Computed values

r²SCAN run on tetragonal IrCoNi4Al6 (space group I4mm) finished: lattice constant a = 4.032 Å, lattice constant c = 17.72 Å, density = 7.466 g/cm³, mean distance to the nearest neighbour = 2.468 Å
vdW-DF-cx run on tetragonal Sr3NiN2O (space group P4/mmm), +1.5% biaxial strain in the (001) plane finished: largest spin moment on one atom = 0.949 μB